DFT results

BiI (bismuth monoiodide) (P6₃/mmc) / PET-OMat-S (machine-learned potential) (remark: doubtful: it includes the strain energy of another functional's geometry) / enthalpy of formation: 0.33 eV per atom [experiment: BiI (C2/m): formation enthalpy -13.33 kcal/mol, or -0.289 eV/atom (298 K)]
Ti₂HfO₅ (Cm) / MACE-MPA-0 (machine-learned potential) / enthalpy of formation: -3.19 eV per atom